Calculated properties

Formula & Symmetry & Case & Theory & Softest optical mode frequency at q = 0 (negative if unstable) [cm^-1] \\
\hline
cubic Ti$_{3}$Sn & Pm$\bar{3}$m & (001) biaxial strain, ε = -0.8% & r²SCAN & 156.4 \\
In4AlAs5 & I-4m2 & on the lattice of In4AlP5 & PBEsol & 25.01 \\